{"formula": "TaNb2", "sg": "C2/m", "case": "ε = +1.5% along [100], all other strain components zero", "xc": "DFT (r2SCAN)", "average DOS within approximately ±0.2 eV of the Fermi level [states/eV per atom]": 1.419, "average band velocity magnitude at E_F [10⁵ m/s]": 4.730}
{"formula": "RbO3 (rubidium ozonide)", "sg": "P21", "xc": "r²SCAN+rVV10", "E_f [eV atom⁻¹]": -0.64}